Simulation summary

the reaction Ni(EtCp)2(g) + 1/2 Si2H6(g) → NiSi(s) + 2 cyclo[C(CHCH3)CHCHCHCH](g) + 5/2 H2(g) was studied in ωB97M(2) with measured sublimation enthalpies and rev-vdW-DF2's formation energy of the solid (remark: the same calculation in ωB97M-V missed its lab check), where its ΔH_rxn(298 K) equals 1.18 eV. Within ωB97M-V with measured sublimation enthalpies and rev-vdW-DF2's formation energy of the solid, the reaction MoCl5(g) + 9 SiH2I2(g) → MoSi2(s) + 9/2 SiI4(g) + 5/2 SiCl2(g) + 9 H2(g) (remark: this method missed its lab check) is found to have a ΔH_rxn(298 K) of -2.93 eV. the reaction MoCp(CO)2(NO)(g) + 7/2 O3(g) → Mo(s) + 4 CO2(g) + 3 CO(g) + 1/2 N2(g) + 5/2 H2O(g) was studied in ωB97M-V with measured sublimation enthalpies (remark: this method missed its lab check), where its ΔH_rxn(298 K) equals -30.59 eV. the reaction Sc(Me-amd)Cp2(g) + SiH4(g) → ScSi(s) + 5/2 CpH(g) + 3/2 HCN(g) + 13/4 H2(g) + 1/4 N2(g) (Me-amd: N,N'-dimethylacetamidinate) was studied in ωB97M(2) with measured sublimation enthalpies and rev-vdW-DF2's formation energy of the solid (remark: the same calculation in ωB97M-V missed its lab check), where its ΔH_rxn(298 K) equals 5.18 eV. the reaction WO2Cl2(g) + 3/2 N2H4(g) → W(s) + 3/2 N2(g) + 2 HCl(g) + 2 H2O(g) was studied in CCSD(T) with measured sublimation enthalpies, where its ΔH_rxn(298 K) equals -1.06 eV. Within CCSD(T) with measured sublimation enthalpies and rev-vdW-DF2's formation energy of the solid, the reaction Ru(dmbd)(CO)3(g) + AlH(CH3)2(g) → RuAl(s) + 25/14 CHCCCH(g) + 3 CO(g) + 5 H2(g) + 6/7 CH4(g) (dmbd: 2,3-dimethylbutadiene) is found to have a ΔH_rxn(298 K) of 8.03 eV. Within ωB97M(2) with measured sublimation enthalpies and rev-vdW-DF2's formation energy of the solid, TiSi2(s) growth from the gas-phase reactants TiF4 + 6 SiH3Cl with SiF4, 3 SiH2Cl2 and 6 H2 as gaseous by-products (remark: the same calculation in ωB97M-V missed its lab check) is found to have a ΔH_rxn(298 K) of -2.51 eV. the reaction Rh(acac)(cod)(g) + 19 H2O(g) → Rh(s) + 8 CO2(g) + 5 CO(g) + 57/2 H2(g) (acac: acetylacetonate, cod: 1,5-cyclooctadiene) was studied in ωB97M(2) with measured sublimation enthalpies (remark: the same calculation in ωB97M-V missed its lab check), where its ΔH_rxn(298 K) equals 12.26 eV. Within ωB97M-V with measured sublimation enthalpies, the reaction Al(CH3)3(g) + 1/4 [CuCl]4(g) → Cu(s) + Al(CH3)2Cl(g) + CH3(g) (remark: this method missed its lab check) is found to have a ΔH_rxn(298 K) of 0.56 eV. Within ωB97M-V with measured sublimation enthalpies, the reaction Ni(acac)2(g) + 12 N2O(g) → Ni(s) + 6 CO2(g) + 4 CO(g) + 7 H2(g) + 12 N2(g) (acac: acetylacetonate) (remark: this method missed its lab check) is found to have a ΔH_rxn(298 K) of -31.82 eV. Within ωB97M(2) with measured sublimation enthalpies, the reaction RuCp2(g) + 15/2 O3(g) → Ru(s) + 10 CO2(g) + 5/2 H2(g) + 5/2 H2O(g) (remark: the same calculation in ωB97M-V missed its lab check) is found to have a ΔH_rxn(298 K) of -62.07 eV. the reaction Ta(CH3)3Cl2(g) + 35/4 SiH2Cl2(g) → TaSi2(s) + 15/4 SiCl4(g) + 3 SiH3CH3(g) + 2 H2(g) + 9/2 HCl(g) was studied in ωB97M(2) with measured sublimation enthalpies and rev-vdW-DF2's formation energy of the solid (remark: the same calculation in ωB97M-V missed its lab check), where its ΔH_rxn(298 K) equals -0.06 eV.